HSE06 on r2SCAN geometries run on InGaZnO4 (amorphous), In atom (bonded to 5 O; 3.97 Å from the defect) at an O vacancy (charge +2; the missing O was bonded to 1 In and 2 Zn; nearest metals Zn at 2.0 Å, In at 2.2 Å, Zn at 2.4 Å, Ga at 2.7 Å and Ga at 2.7 Å) (remark: such values missed their lab check, which had only other elements; a learned potential made the glass) finished: QCC C_Q for In-115 = 228 MHz
r2SCAN+rVV10 run on rhombohedral dibismuth tritelluride (space group R-3m), Si_i finished: net atomic charge of Si from Bader analysis, defect charge state +4 = 0.91 e, net atomic charge of Si from Bader analysis, defect charge state +2 = 0.56 e